Computed values

| crystal | symmetry | method | crystal density [g cm⁻³] | E<sub>hull</sub> (compound itself excluded from the hull) [meV/atom] | cohesive energy E<sub>c</sub> [eV atom⁻¹] | N(E<sub>F</sub>) [per eV per atom] |
|---|---|---|---|---|---|---|
| cubic calcium yttrium nitride CaY<sub>3</sub>N<sub>3</sub> | Pm-3m | r2SCAN meta-GGA | 4.90 | 331 | 5.46 | 0.08 |